Computed values

intermetallic BaMn2Bi2 (space group No. 139), at 1 GPa; MACE-MPA-0 (machine-learned potential) (remark: without LO-TO splitting); highest zone-center phonon 161 cm-1
yttrium indium gallium nitride Y2In2GaN5 (space group No. 166), (10-10) in-plane biaxial strain of -0.75%; GGA-PBEsol (remark: without LO-TO splitting); highest zone-center phonon 583 cm-1